Calculated properties

Calculations on AuBa₅Pd (C2/c) with DFT (r2SCAN) yield a ΔHf of -0.36 eV per atom.
Calculations on B₂MgO₆Po (R3̄) with DFT (r2SCAN) yield a ΔHf of -2.25 eV per atom.
Calculations on MoNd₂O₁₄Te₄ (P1̄) with DFT (r2SCAN) yield a ΔHf of -2.00 eV per atom.
With DFT (r2SCAN), we obtain for AgAu₂InY₃Zn₂ (Amm2) a ΔHf of -0.67 eV per atom.
Calculations on CuFeCrO4 (P4122) with r²SCAN+U yield a ΔHf of -1.64 eV per atom.
With DFT (r2SCAN), we obtain for Ge₂SiTi₃Zr₃ (P6̄2m) a ΔHf of -0.85 eV per atom.
With DFT (r2SCAN), we obtain for Hf₃Pt₂Sc (Pmc2₁) a ΔHf of -0.92 eV per atom.
With DFT (r2SCAN), we obtain for Np3S5 (Pnma) a ΔHf of -2.10 eV per atom.